Computed values

Task: estimate the PET-OMAD-S (machine-learned potential) result for ordered In0.625Ga0.375Te (C2).
Answer: mean atomic volume 29.4 Å³ per atom

Task: estimate the DFT (PBE) result for Y4Pd4AlBi (P4/m).
Answer: mean atomic volume 22.3 Å³ per atom